With r2SCAN meta-GGA, we obtain for a neutral sodium-site vacancy (VNa) in Na2ThF6 (P-31m) (27-atom host supercell, chemical potentials taken from the elemental phases) an E_f of 7.64 eV.
Calculations on a neutral strontium-site vacancy (VSr) (12-fold site) in Sr6RhGa2 (P31m) (27-atom host supercell, chemical potentials taken from the elemental phases) with HSE06 hybrid DFT (remark: doubtful: it includes the strain energy of another functional's geometry) yield an E_f of 1.21 eV.
With HSE06+D3(BJ), we obtain for a neutral arsenic-site vacancy (VAs) (3-fold site) in As3Se2 (R-3m) (As-rich limit, 35-atom supercell) (remark: doubtful: it includes the strain energy of another functional's geometry) an E_f of 0.52 eV.
Calculations on a neutral germanium-site vacancy (VGe) in Si4C3Ge (Pmc21) (32-atom host supercell, chemical potentials taken from the elemental phases) with HSE06 hybrid DFT (remark: doubtful: it includes the strain energy of another functional's geometry) yield an E_f of 3.33 eV.
With MS-B86bl, we obtain for the neutral nitrogen interstitial (N_i) in Ba8Sb5Te (I-4) (28-atom host supercell, chemical potentials taken from the elemental phases) (remark: doubtful: it includes the strain energy of another functional's geometry) an E_f of 1.41 eV.
With MACE-MPA-0 (machine-learned potential), we obtain for a neutral tin-site vacancy (VSn) (next to 6 As) in Sn2AsTe (P-3m1) (36-atom host supercell, chemical potentials taken from the elemental phases) an E_f of 1.05 eV.
With PET-OMAD-S (machine-learned potential), we obtain for a neutral Bi-on-Pd antisite in Ba5Pd2Bi (Fmmm) (32-atom cell, from the pure elements) an E_f of -0.91 eV.
Calculations on the neutral lithium interstitial (Li_i) in FrZnAs (P63/mmc) (24-atom host supercell, chemical potentials taken from the elemental phases) with HSE06 hybrid DFT (remark: doubtful: it includes the strain energy of another functional's geometry) yield an E_f of 1.55 eV.
Calculations on a neutral phosphorus-site vacancy (VP) (site 3 of 4) in ordered Hf0.25Zr0.75P (P3m1) (32-atom host supercell, chemical potentials taken from the elemental phases) with r2SCAN meta-GGA yield an E_f of 4.12 eV.
With HSE06 hybrid DFT, we obtain for the neutral magnesium self-interstitial (Mg_i) in ordered Mg0.125Zn0.875S0.125Se0.875 (Cm) (32-atom host supercell, chemical potentials taken from the elemental phases) (remark: doubtful: it includes the strain energy of another functional's geometry) an E_f of 2.38 eV.
With vdW-DF-cx, we obtain for the neutral oxygen interstitial (O_i) in Mg4La2IrCu (Amm2) (24-atom host supercell, chemical potentials taken from the elemental phases) (remark: doubtful: it includes the strain energy of another functional's geometry) an E_f of -5.04 eV.
With r2SCAN+D3(BJ), we obtain for neutral antisite silver on the indium sublattice (AgIn) (site 1 of 2) in Ag12In3Sn (Fmmm) (32-atom host supercell, chemical potentials taken from the elemental phases) (remark: doubtful: it includes the strain energy of another functional's geometry) an E_f of 0.18 eV.